Computed values

## MnCoRhSb [F-43m]
r²SCAN results
rigidity modulus: 71 GPa
E: 187 GPa

## Co$_{20}$B$_7$ [I4]
r²SCAN results
rigidity modulus: 109 GPa
E: 285 GPa

## Cs$_3$Y$_{15}$Sn$_4$Se$_{14}$ [P$\bar{1}$]
r²SCAN results
rigidity modulus: 34 GPa
E: 84 GPa

## Ti$_3$Ru$_5$B$_2$ [P4/mbm]
r²SCAN results
rigidity modulus: 130 GPa
E: 333 GPa